DFT results

r²SCAN+rVV10 run on clean (-111) face of HfO2 in the monoclinic phase, surface O atom (bonded to 2 Hf, and to Si of the adsorbate; 0.1 Å above the adsorbate-free surface's top heavy atom) beside reacted SiMe2Cl2 (split into C2H6ClSi (on Hf and O) and Cl (on Hf)), adsorption density 0.76 nm⁻² (remark: other products may be lower) finished: shortest O-Hf bond distance = 2.14 Å, distance from O to its farthest bonded Hf neighbor = 2.23 Å, d(O–Si_ads) = 1.63 Å